compound & symmetry & method & remark & mixing energy relative to Sr$_2$NBr and Ba$_2$NBr in the R$\bar{3}$m structure [meV atom⁻¹] \\
\hline
BaSr3N2Br2 & Pm & LDA (VWN) & doubtful: it includes the strain energy of another functional's geometry & 11.25 \\
monoclinic BaSrNBr & P2/m, No. 10 & LDA (VWN) & doubtful: it includes the strain energy of another functional's geometry & 31.52 \\